First-principles data

* AgCrPd2 (P4/mmm, tetragonal), at a pressure of 16 GPa: TASK magnetic moment 1.0 Bohr magnetons per atom